Crystal; Symmetry; Functional; Result
Hf2MoAl; Fm-3m, cubic; r²SCAN; "mean Bader basin volume (Hf) 15.7 Å³; mean Bader basin volume (Mo) 24.2 Å³; mean Bader basin volume (Al) 18.5 Å³"
CaW2Si2C; P4/mmm, tetragonal; r²SCAN; "mean Bader basin volume (Ca) 12.8 Å³; mean Bader basin volume (W) 16.2 Å³; mean Bader basin volume (Si) 19.2 Å³; mean Bader basin volume (C) 11.6 Å³"
Sr4Au3Al; Pmm2, orthorhombic; r²SCAN; "mean Bader basin volume (Sr) 22.3 Å³; mean Bader basin volume (Au) 40.6 Å³; mean Bader basin volume (Al) 32.6 Å³"
HfNb2C3; P-3m1, trigonal; r²SCAN; "mean Bader basin volume (Hf) 10.8 Å³; mean Bader basin volume (Nb) 11.0 Å³; mean Bader basin volume (C) 12.3 Å³"
MnCo5Pt6; P2/m, monoclinic; r²SCAN; "mean Bader basin volume (Mn) 9.7 Å³; mean Bader basin volume (Co) 10.2 Å³; mean Bader basin volume (Pt) 17.3 Å³"
Nb2CoB2; Immm, orthorhombic; r²SCAN; "mean Bader basin volume (Nb) 12.4 Å³; mean Bader basin volume (Co) 11.5 Å³; mean Bader basin volume (B) 9.6 Å³"
Mn3FeIr4; Pmmm, orthorhombic; r²SCAN; "mean Bader basin volume (Mn) 9.5 Å³; mean Bader basin volume (Fe) 9.7 Å³; mean Bader basin volume (Ir) 17.5 Å³"
Mn5Rh3; Cmmm; r²SCAN; "mean Bader basin volume (Mn) 11.6 Å³; mean Bader basin volume (Rh) 18.0 Å³"
La2Ni4SbP3; P-4m2, tetragonal; r²SCAN; "mean Bader basin volume (La) 19.8 Å³; mean Bader basin volume (Ni) 12.9 Å³; mean Bader basin volume (Sb) 19.9 Å³; mean Bader basin volume (P) 18.3 Å³"
La2Pd5Sn3; Ibam, orthorhombic; r²SCAN; "mean Bader basin volume (La) 22.9 Å³; mean Bader basin volume (Pd) 22.0 Å³; mean Bader basin volume (Sn) 21.2 Å³"
Tb2Rh3Sn5; Cmc2_1, orthorhombic; r²SCAN; "mean Bader basin volume (Tb) 17.4 Å³; mean Bader basin volume (Rh) 21.8 Å³; mean Bader basin volume (Sn) 22.0 Å³"
Sr2AgAs; Amm2, orthorhombic; r²SCAN+rVV10; "mean Bader basin volume (Sr) 21.1 Å³; mean Bader basin volume (Ag) 35.4 Å³; mean Bader basin volume (As) 38.3 Å³"
BiPdTe; Pmn21; r²SCAN+rVV10; "mean Bader basin volume (Bi) 27.6 Å³; mean Bader basin volume (Pd) 19.9 Å³; mean Bader basin volume (Te) 30.2 Å³"
ZrFe2Pd8; C2/m, monoclinic; r²SCAN; "mean Bader basin volume (Zr) 12.3 Å³; mean Bader basin volume (Fe) 10.8 Å³; mean Bader basin volume (Pd) 16.4 Å³"
Rh3Bi2S2; R-3m, rhombohedral; r²SCAN; "mean Bader basin volume (Rh) 16.9 Å³; mean Bader basin volume (Bi) 22.3 Å³; mean Bader basin volume (S) 19.9 Å³"
Ca3Cu2Sn3; C2/m, monoclinic; r²SCAN; "mean Bader basin volume (Ca) 15.0 Å³; mean Bader basin volume (Cu) 19.8 Å³; mean Bader basin volume (Sn) 36.4 Å³"
Sc3Pd2Ag4; C2/c, monoclinic; r²SCAN; "mean Bader basin volume (Sc) 11.1 Å³; mean Bader basin volume (Pd) 21.6 Å³; mean Bader basin volume (Ag) 21.2 Å³"
Sc3Co7Al2; R-3m, rhombohedral; r²SCAN; "mean Bader basin volume (Sc) 10.9 Å³; mean Bader basin volume (Co) 16.7 Å³; mean Bader basin volume (Al) 7.9 Å³"
Rb4Ni3F10; I4/mmm, tetragonal; r²SCAN+U; "mean Bader basin volume (Rb) 22.7 Å³; mean Bader basin volume (Ni) 8.8 Å³; mean Bader basin volume (F) 13.3 Å³"
Ta8Tc; I4/mmm, tetragonal; r²SCAN; "mean Bader basin volume (Ta) 17.3 Å³; mean Bader basin volume (Tc) 19.3 Å³"
Y6Ge2BiSe3; C2/m, monoclinic; r²SCAN+rVV10; "mean Bader basin volume (Y) 16.3 Å³; mean Bader basin volume (Ge) 35.0 Å³; mean Bader basin volume (Bi) 40.0 Å³; mean Bader basin volume (Se) 33.6 Å³"
C4H10N2; P2_1/c, monoclinic; r²SCAN+rVV10; "mean Bader basin volume (C) 7.6 Å³; mean Bader basin volume (H) 6.2 Å³; mean Bader basin volume (N) 12.6 Å³"
ordered Au2In0.5Al0.5; C2/m, monoclinic; r²SCAN; "mean Bader basin volume (Au) 21.1 Å³; mean Bader basin volume (In) 15.6 Å³; mean Bader basin volume (Al) 7.7 Å³"
Sr5SiSb2; Pnma, orthorhombic; r²SCAN+rVV10; "mean Bader basin volume (Sr) 23.0 Å³; mean Bader basin volume (Si) 52.5 Å³; mean Bader basin volume (Sb) 58.2 Å³"
CaB2C6; Fmm2, orthorhombic; r²SCAN; "mean Bader basin volume (Ca) 14.5 Å³; mean Bader basin volume (B) 3.3 Å³; mean Bader basin volume (C) 13.6 Å³"
C10H10Br4Cl2CuN2; C2/c, monoclinic; r²SCAN+rVV10; "mean Bader basin volume (N) 13.9 Å³; mean Bader basin volume (H) 5.2 Å³; mean Bader basin volume (Cu) 13.9 Å³; mean Bader basin volume (C) 10.5 Å³; mean Bader basin volume (Br) 39.9 Å³; mean Bader basin volume (Cl) 29.0 Å³"
YNiSi; I41md; r²SCAN; "mean Bader basin volume (Y) 15.1 Å³; mean Bader basin volume (Ni) 18.4 Å³; mean Bader basin volume (Si) 20.6 Å³"
Y4Pd3Sn; Pmm2, orthorhombic; r²SCAN; "mean Bader basin volume (Y) 16.8 Å³; mean Bader basin volume (Pd) 29.7 Å³; mean Bader basin volume (Sn) 33.6 Å³"
NaAuI2; R-3m, rhombohedral; r²SCAN+rVV10; "mean Bader basin volume (Na) 9.9 Å³; mean Bader basin volume (Au) 42.0 Å³; mean Bader basin volume (I) 51.3 Å³"
K6H2I3Cl; C2/m, monoclinic; r²SCAN+rVV10; "mean Bader basin volume (K) 23.6 Å³; mean Bader basin volume (H) 27.2 Å³; mean Bader basin volume (I) 57.5 Å³; mean Bader basin volume (Cl) 40.1 Å³"
Zr6RhPd; R-3, rhombohedral; r²SCAN; "mean Bader basin volume (Zr) 18.0 Å³; mean Bader basin volume (Rh) 27.6 Å³; mean Bader basin volume (Pd) 27.0 Å³"
Ni9CuGa2; P4/mmm; r²SCAN; "mean Bader basin volume (Ni) 11.0 Å³; mean Bader basin volume (Cu) 10.6 Å³; mean Bader basin volume (Ga) 10.9 Å³"